* tetragonal GdMo₄Na₅O₁₆ (I4₁/a): r²SCAN hole mass (in the ab plane) 13 m_e, hole mass (along c) 12 m_e